DFT results

Calculations on CdZn4SeTe4 (R3m) with GGA-PBEsol yield a single-crystal elastic constant C13 of 30.76 GPa, a single-crystal elastic constant C33 of 93.41 GPa, a single-crystal elastic constant C44 of 18.70 GPa, a Poisson's ratio from the Hill-averaged bulk and shear moduli of 0.310, a polycrystalline P-wave velocity of 3.698 km s⁻¹ and a polycrystalline transverse sound velocity of 1.940 km s⁻¹.
Calculations on CuNiO2 (C2/m) (-0.5% biaxial strain in the (001) plane) with r²SCAN (remark: doubtful) yield a lowest ω_opt(Γ) (< 0 if imaginary) of 145.4 cm-1.
With PET-OMat-S (machine-learned potential), we obtain for Al3GaSb2Bi2 (Fmm2) (-1% uniaxial strain along [010]) a lowest ω_opt(Γ) (< 0 if imaginary) of 50.56 cm-1.
With DFT-LDA, we obtain for MgO2 (Pa-3) (-1% biaxial strain in the (001) plane) a mean atomic volume of 9.0 Å³/atom.
Calculations on Ta2Ti2GeSi (P4mm) with HSE yield a mean atomic volume of 15.8 Å³/atom.
Calculations on FePd (I41/amd) with PET-OMat-S (machine-learned potential) (remark: without LO-TO splitting) yield an ω_max(Γ) of 218 cm-1.
With vdW-DF2, we obtain for YCuIn (C2/m) an electronic density of states near the Fermi level (within about 0.2 eV) of 0.706 states/eV per atom.
Calculations on Si4S7O (P1) (in the Ge4S7O lattice) with MACE-MPA-0 (machine-learned potential) yield a lowest ω_opt(Γ) (< 0 if imaginary) of 35.75 cm-1.